Calculations on Ir on the Si site in zinc-blende GeSi in No. 216 (ordered model, charge +1, no free-carrier scattering, 1e20 defects/cm³) with r²SCAN + T-matrix and Boltzmann transport (remark: this method missed its lab check on dopants that give free carriers; the real, disordered material conducts heat much less well) yield a phonon thermal conductivity at 300 K with mean free paths limited to 20 nm by boundary scattering of 7.79 W/m-K, a phonon thermal conductivity at 300 K with mean free paths limited to 100 nm by boundary scattering of 15.3 W/m-K and a phonon thermal conductivity at 300 K with mean free paths limited to 1000 nm by boundary scattering of 24.1 W/m-K.
Calculations on the etch step (*Ge)2GeF2 + H2O(g) → (*Ge)GeF2(OH) + *GeH (H2O breaking the Ge-Ge back bond; once the site has reacted with 1 HF) on Ge(111), with one H on each top Ge atom (1.25 nm² cell) with rev-vdW-DF2//r²SCAN+rVV10 (remark: not checked against measurements) yield a pre-reaction adsorption energy (negative = favorable) of -0.30 eV and an energy change on forming the product from the separated reactants of 0.26 eV.
Calculations on CuI + SiH(CH3)3 → CuH + SiI(CH3)3 (gas-phase ligand exchange) with ωB97M-V//ωB97X-D3(BJ) (remark: not checked against measurements) yield an enthalpy of reaction at 298 K of 63.1 kJ mol⁻¹, a Δ_rG(100 °C, 1 bar) of 66.8 kJ mol⁻¹, a Δ_rG(200 °C, 1 bar) of 67.7 kJ mol⁻¹, a Δ_rG(300 °C, 1 bar) of 68.5 kJ mol⁻¹ and a Δ_rG(400 °C, 1 bar) of 69.2 kJ mol⁻¹.
With r²SCAN ΔSCF on r²SCAN+rVV10 geometries, we obtain for a C atom (in a molecule with no bond to the surface; bonded to 2 H and 2 C; one of 2 alike) of intact adsorbed butanal on hydroxylated α-Al2O3(0001) slab carrying 15.3 bridging OH groups per square nanometer of surface (coverage 0.73 per nm²) a C 1s core-level binding energy (CLBE, from the surface's pre-adsorption vacuum level, aligned to one measured peak) of 289.91 eV.